{"compound": "Al2In2Te5S", "space_group": "Cm", "method": "HSE06+D3(BJ)", "remark": "doubtful: the cell and its end members may not have kept one structure", "mixing energy relative to InAlS3 and InAlTe3 in the C2/m structure [meV/atom]": 19.73}
{"compound": "AlInTeS2", "space_group": "Cm", "method": "rVV10", "remark": "doubtful: the cell and its end members may not have kept one structure", "mixing energy relative to InAlS3 and InAlTe3 in the C2/m structure [meV/atom]": 55.62}